Calculated properties

Al5W (P6322), chemical (antisite) disorder, LRO parameter 0.74, ordered = 1, random = 0 by r2SCAN on PBEsol geometries → approximate Al share of the projected DOS at the Fermi level 28 %, approximate W share of the projected DOS at the Fermi level 72 %
(001)-oriented freestanding β-Ga2O3 (C2/m) film 8 cation layers thick, clean slab, indexed to a 12.2 × 3.0 × 5.8 Å bulk cell by one-shot HSE06 on r2SCAN+rVV10 orbitals and geometries (remark: this method missed its lab check; the k-mesh can miss a band edge) → ionisation energy I from bulk Ev (mean of top and bottom faces) 10.55 eV
pristine (001) facet of C54-type TiSi2, C atom (bonded to H and 2 C, and to Ti of the surface) of intact adsorbed pyridine, areal coverage of 0.64 per square nanometer by r2SCAN ΔSCF on r2SCAN+rVV10 geometries (remark: its lab check passed, but had no case like this; the thin slab distorts; the surface is metastable, as it has a lower form) → EB(C 1s) (EF = 0, calibrated to one experimental line) 283.99 eV
diamond cubic Si (Fd-3m), C on Si's site next to Zn on Si's site, net spin 2 μB at charge 0 and 1 μB at charge -1 by r²SCAN (remark: the spin is unsure; depends on the cell's size) → generalised configuration coordinate offset ΔQ between the 0 and -1 charge states 1.18 amu^½ Å, ΔR_max between charge states 0 and -1 0.07 angstrom